DFT results

| compound | symmetry | system | functional | remark | result | experiment |
|---|---|---|---|---|---|---|
| NiPd3AlSi3 | R3 | - | r2SCAN meta-GGA | - | shear modulus 36 GPa; Young's modulus 101 GPa | - |
| K3Sr5Ge4Ta4O24 | P-43m | - | r2SCAN meta-GGA | - | shear modulus 113 GPa; Young's modulus 284 GPa | - |
| ordered In0.5Al0.5P | P-4m2, No. 115 | - | HSE06 hybrid DFT | - | formation energy -0.52 eV per atom | - |
| NdCoGe | P4/nmm | - | r2SCAN+rVV10 | - | mean surface energy of the equilibrium shape 1.17 J/m²; flatness of the equilibrium shape 1.88; elongation of the equilibrium shape 1; formation energy of a 5 nm particle -0.414 eV per atom | - |
| AcTeBr | Pnma, No. 62 | - | r2SCAN meta-GGA | - | shear modulus 13 GPa; Young's modulus 34 GPa | - |
| BaAlGeN3 | P2_1, No. 4 | point defect V(N) | the study of a defect (r2SCAN, against HSE06's band edges) | - | defect's formation energy in mid-gap, under the growth that favours it 1.87 eV | - |
| pyrite-type GeN2 | - | - | r2SCAN, averaged at 300 K, over all directions | - | mean hole mass 0.56 mₑ | - |
| Mg3Ga10Sn3P16 | P-43n | - | r2SCAN meta-GGA | - | computed band gap 1.71 eV | - |
| Cu5Sc3In2O10 | C2221 | - | HSE06 hybrid DFT | - | computed band gap 3.02 eV | - |
| Cd9Te7Se2 | F222, No. 22 | - | r2SCAN+rVV10 | - | density 5.74 g/cm³; energy above competing phases 8 meV/atom; cohesive energy 2.49 eV/atom | - |
| Mn9Au2Al5 | P4mm | (001) surface | r2SCAN meta-GGA | - | surface energy 1.30 J/m² | - |
| LaRhO3 | Pnma, No. 62 | (301) surface | r2SCAN meta-GGA | may be polar | surface energy 1.60 J/m² | - |
| Co2Ni3Be4Si2 | Immm | (001) surface | r2SCAN meta-GGA | - | surface energy 2.41 J/m² | - |
| calcite-type GaBO3 | R-3c | - | HSE06 hybrid DFT | without LO-TO splitting | highest zone-center phonon frequency 1271 cm⁻¹ | - |
| TiAl12 | R-3, No. 148 | - | r2SCAN meta-GGA | - | density 2.97 g/cm³; energy above competing phases 49 meV/atom; cohesive energy 3.76 eV/atom; states at Fermi level 0.48 per eV per atom | - |
| NaY2S3 | P6_3/mmc, No. 194 | (0001) surface, another cut | r2SCAN meta-GGA | - | surface energy 0.68 J/m² | - |
| cubic perovskite BaNbO3 | - | (110) surface | r2SCAN meta-GGA | - | work function 2.97 eV | - |
| La4FeCo3Si4 | P-42m, No. 111 | - | r2SCAN meta-GGA | - | formation energy -0.60 eV per atom | - |
| Lu3Cu3Sb4 | I-43d | - | HSE06 hybrid DFT | - | computed band gap 0.74 eV | - |
| HfTiO4 | C2/c | interstitial H | the study of a defect (r2SCAN, against HSE06's band edges, with one trapped carrier's self-interaction removed) | - | defect's formation energy in mid-gap, under the growth that favours it 0.44 eV | - |
| BaIr3O6 | Cmcm, No. 63 | - | r2SCAN meta-GGA | the magnetic order is undecided | net magnetic moment 0.10 μB per atom | - |
| Sc5Ta3N10 | C2/m, No. 12 | - | r2SCAN meta-GGA | - | bulk modulus 198 GPa | - |
| Na2CaGeO4 | I-4, No. 82 | - | HSE06 hybrid DFT | - | computed least direct gap 5.04 eV; density 3.05 g/cm³; energy above competing phases 45 meV/atom | - |
| chalcopyrite AgInS2 | - | - | r2SCAN+rVV10 | - | bulk modulus 62 GPa | bulk modulus = 54.1 GPa (chalcopyrite) |